DFT results

crystal & case & method & Wiberg bond index (WBI) for the Si-C bond to the departing group & IAO charge on the central Si atom [e] & intrinsic atomic orbital (IAO) charge of the departing carbon [e] \\
\hline
third transition state in the aqueous cleavage of the Si-C bond of SiF3-CH3 (a cluster model of a low-k organosilicate) by F⁻ & 1 further explicit water, etchant at 1 mol/L, associative path; at this point: Si-C breaks and H transfer & ωB97M-V/SMD//B3LYP-D4 & 0.37 & 1.98 & -0.92 \\